{"formula": "vacuum-separated ZrO₂ (101) slab containing 6 cation planes and constructed from the tetragonal structure (space group P42/nmc)", "case": "indexed on a 3.6 × 3.6 × 5.2 Å cell, bare, doped with 1 Mg for Zr and 1 O vacancy per 45 Å² cell, dopants in the outermost cation layer", "xc": "one-shot HSE06 on r2SCAN+rVV10 orbitals and geometries", "remark": "the same calculation in r2SCAN+rVV10 missed its lab check; the doped film is only metastable with the dopants in the middle; includes a rearrangement of a face with the dopants in the middle", "E_seg, energy with the dopant at the segregated site minus that with it at the film center [eV per Mg]": -1.045}
{"formula": "free-standing (001) slab of monoclinic (P21/c) HfO₂ with 6 cation layers", "case": "2×1 cell, bare, doped with 1 Mg for Hf and 1 O vacancy per 53 Å² cell, dopants in the outermost cation layer", "xc": "one-shot HSE06 on r2SCAN+rVV10 orbitals and geometries", "remark": "the same calculation in r2SCAN+rVV10 missed its lab check", "E_seg, energy with the dopant at the segregated site minus that with it at the film center [eV per Mg]": -1.967}